Simulation summary

Calculations on Rb4GaI5 (110) [#79] (15.9 Å thick) with HSE06 yield a calculated minimum direct energy gap of 4.039 eV.

Calculations on a (010) film of GaAl2N3 (about 14 Å thick ({110} on the underlying cubic axes), with Sc for the outermost Al) with r2SCAN yield a calculated minimum direct energy gap of 2.604 eV.

With HSE06, we obtain for KPtO6I [#149] a calculated minimum direct energy gap of 4.011 eV.

Calculations on the (100) surface of CsSbF4 [C2] (11.3 Å film) with HSE03 yield a calculated minimum direct energy gap of 5.497 eV.

Calculations on the (010) surface of Al2NP [Cm] (6.9 Å film) with HISS yield a calculated minimum direct energy gap of 2.993 eV.

With r2SCAN+D4, we obtain for CsO3Br (11-20) [#160] (9.7 Å thick) a calculated minimum direct energy gap of 4.726 eV.

With HSE12s, we obtain for In5N3As2 (11-20) [#166] (3.5 Å thick) a calculated minimum direct energy gap of 1.162 eV.

With HSE06, we obtain for the (110) surface of HgPb2Br4 [C2/m] (8.4 Å film) a calculated minimum direct energy gap of 3.265 eV.

With HSE06, we obtain for B3NPAs (010) [#8] (4.4 Å thick) a calculated minimum direct energy gap of 0.974 eV.

With N12, we obtain for the (11-20) surface of ZnAlAsS [R3m] (5.9 Å film) a calculated minimum direct energy gap of 1.184 eV.

Calculations on CaRu2O6 (11-20) [#162] (5.2 Å thick) with PBEsol yield a calculated minimum direct energy gap of 0.249 eV.

With HISS+SOC, we obtain for SrSnTeO6 (11-20) [#149] (5.3 Å thick) a calculated minimum direct energy gap of 4.612 eV.

With HISS+SOC, we obtain for In3GaSe4 [Cm] a calculated minimum direct energy gap of 1.528 eV and a directionally averaged hole effective mass (harmonic mean) of 0.285 m_e.

Calculations on tin monosulfide (001) [#129] (11.8 Å thick) with HSE06 yield a calculated minimum direct energy gap of 1.488 eV. In the lab, bulk SnS (α, orthorhombic) shows a smallest direct gap of 1.3 eV.

Calculations on MgCd2HgTe4 (11-20) [#156] (4.6 Å thick) with HSE06 yield a calculated minimum direct energy gap of 2.944 eV.

Calculations on In2Al3P4Sb (010) [#8] (8.2 Å thick) with HISS yield a calculated minimum direct energy gap of 2.267 eV.